Simulation summary

At the ωB97M-V/C-PCM//B3LYP-D4 level, H3PO4-aided B-N bond scission by H2O in B(NH2)2-NHB(NH2)2 (cluster representing boron nitride), aqueous phase (3 further explicit waters, etchant at 1 mol/L, associative path) (remark: this method missed its lab check; probably overstates the barrier, as another protonated group would leave first) shows a Δ‡G at 25 °C (greatest increase from the reactants or any preceding local minimum) of 62.2 kJ/mol and a per-bond log10 TST rate (rate in s⁻¹) for 1 M etchant at T = 25 °C of 1.9. At the DLPNO-CCSD(T)/CBS//B3LYP-D4 plus ωB97M-V/SMD solvation level, the aqueous cleavage of the Si-O bond of Si(OH)2-O in the ring Si(OH)2O(SiH2O) (a cluster model of strained SiO2) by OH⁻ (3 further explicit waters, etchant at 1 mol/L, a second alternative to the lowest path found, associative path) (remark: this method missed its lab check) shows a Δ‡G at 25 °C (greatest increase from the reactants or any preceding local minimum) of 48.6 kJ/mol. According to ωB97M-V/SMD//B3LYP-D4, Si–Si bond cleavage in the silicon cluster model SiH3-SiH3 by HF2⁻ in aqueous solution (no further explicit waters, etchant at 1 mol/L, associative path) (remark: this method missed its lab check; B3LYP-D4 and ωB97M-V disagree, so the saddle may be misplaced; with so few waters the barrier may be far off) has a Δ‡G at 25 °C (greatest increase from the reactants or any preceding local minimum) of 70.9 kJ/mol, a per-bond log10 TST rate (rate in s⁻¹) for 1 M etchant at T = 25 °C of 0.4 and a log_10 of the second-order transition-state theory rate constant per bond in M⁻¹ s⁻¹ (25 °C, dilute limit) of 0.4. According to LC-ωPBE-D3(BJ)/SMD//B3LYP-D4, the aqueous cleavage of the Si-C bond of Si(OH)3-CH3 (a cluster model of a low-k organosilicate) by OH⁻ (2 further explicit waters, etchant at 1 mol/L, associative path) (remark: this method missed its lab check; B3LYP-D4 and ωB97M-V disagree, so the saddle may be misplaced) has a Δ‡G at 25 °C (greatest increase from the reactants or any preceding local minimum) of 133.8 kJ/mol and a per-bond log10 TST rate (rate in s⁻¹) for 1 M etchant at T = 25 °C of -10.7. According to ωB97M-V/SMD//B3LYP-D4, the cleavage of the Hf–O bond by aqueous HF2⁻ in the Hf(OH)3-OHf(OH)3 cluster model of HfO2 (4 further explicit waters, etchant at 1 mol/L, an alternative to the lowest path found, a path on which the metal first binds the new group) (remark: this method missed its lab check; the metal has fewer neighbors than in many solids, so may react far more easily than its film; the metal may hold too few waters; ωB97M-V's barriers on metals are below measured ones; forms with a further bridge, which can be much lower, were left out) has a Δ‡G at 25 °C (greatest increase from the reactants or any preceding local minimum) of 55.6 kJ/mol. At the LC-ωPBE-D3(BJ)/SMD//B3LYP-D4 level, HF attack with Si–N bond breaking at the SiF2-NH site of a SiF2NH(SiH2NH)3 ring cluster representing silicon nitride in aqueous medium (3 further explicit waters, etchant at 1 mol/L, an alternative to the lowest path found, associative path) (remark: this method missed its lab check; ωB97M-V's Si-N barriers are far below those from measured etch rates) shows a Δ‡G at 25 °C (greatest increase from the reactants or any preceding local minimum) of 39.5 kJ/mol. At the PBE0-D3(BJ)/SMD//B3LYP-D4 level, the aqueous cleavage of the In-N bond of In(NH2)2(NH3)-NHIn(NH2)2(NH3) (a cluster model of InN) by OH⁻ (3 further explicit waters, etchant at 1 mol/L, hydrolysis) (remark: this method missed its lab check; the metal has fewer neighbors than in many solids, so may react far more easily than its film; the metal may hold too few waters; ωB97M-V's barriers on metals are below measured ones; forms with a further bridge, which can be much lower, were left out) shows a Δ‡G at 25 °C (greatest increase from the reactants or any preceding local minimum) of 41.0 kJ/mol and a per-bond log10 TST rate (rate in s⁻¹) for 1 M etchant at T = 25 °C of 5.6. According to LC-ωPBE-D3(BJ)/SMD//B3LYP-D4, the cleavage of the Si–N bond by aqueous HF2⁻ in the SiF3-NHCH3 cluster model of SiCN (3 further explicit waters, etchant at 1 mol/L, an alternative to the lowest path found, associative path) (remark: this method missed its lab check; ωB97M-V's Si-N barriers are far below those from measured etch rates) has a Δ‡G at 25 °C (greatest increase from the reactants or any preceding local minimum) of 65.8 kJ/mol. At the ωB97M-V/C-PCM//B3LYP-D4 level, the aqueous cleavage of the Si-H bond of Si-H on the dimer of a nine-atom cage cut from Si(100) and capped with H (a cluster model of silicon) by NH2O⁻ (3 further explicit waters, etchant at 1 mol/L, an alternative to the lowest path found, associative path) (remark: this method missed its lab check) shows a Δ‡G at 25 °C (greatest increase from the reactants or any preceding local minimum) of 70.0 kJ/mol. According to r²SCAN-D4/SMD//B3LYP-D4, aqueous acid attack by H3O⁺ on cluster-modeled Y2O3 (Y(OH)2(H2O)-OY(OH)2(H2O)) with hydrolytic Y-O bond rupture (3 further explicit waters, etchant at 1 mol/L, hydrolysis) (remark: this method missed its lab check; the metal has fewer neighbors than in many solids, so may react far more easily than its film; the metal may hold too few waters; ωB97M-V's barriers on metals are below measured ones; forms with a further bridge, which can be much lower, were left out) has a Δ‡G at 25 °C (greatest increase from the reactants or any preceding local minimum) of 34.7 kJ/mol and a per-bond log10 TST rate (rate in s⁻¹) for 1 M etchant at T = 25 °C of 6.7. At the ωB97M-V/C-PCM//B3LYP-D4 level, the wet-etch step in which HCl in water breaks the Zn-Se bond of the ZnSe cluster model Zn(OH)(H2O)2-SeH (3 further explicit waters, etchant at 1 mol/L, its parts already together, a path on which the metal first binds the new group) (remark: this method missed its lab check; the metal has fewer neighbors than in many solids, so may react far more easily than its film; the metal may hold too few waters; ωB97M-V's barriers on metals are below measured ones) shows a Δ‡G at 25 °C (greatest increase from the reactants or any preceding local minimum) of 59.2 kJ/mol and a lg(k/s⁻¹) per bond from Eyring theory at 25 °C and c(preassociated etchant) = 1 mol/L of 2.4. At the r²SCAN-D4/SMD//B3LYP-D4 level, H3PO4-induced splitting of Si(CH2SiH3)(OH)2-NHSiH3 (SiCN model cluster) at its Si–N bond with H3O⁺ as co-reactant under aqueous conditions (3 further explicit waters, etchant at 1 mol/L, its parts already together, associative path) (remark: this method missed its lab check; ωB97M-V's Si-N barriers are far below those from measured etch rates) shows a Δ‡G at 25 °C (greatest increase from the reactants or any preceding local minimum) of 40.4 kJ/mol and a lg(k/s⁻¹) per bond from Eyring theory at 25 °C and c(preassociated etchant) = 1 mol/L of 5.7.